Simulation summary

The (101) surface of MnRh2Al3 (space group P4/mmm) (11.2 Å film) was studied in HSE06 (remark: doubtful), where its electron work function equals 3.92 eV.

Within MACE-MPA-0+D3(BJ) (machine-learned potential), LuO2 (space group C2/m) is found to have a cell volume per atom of 12.0 Å3/atom.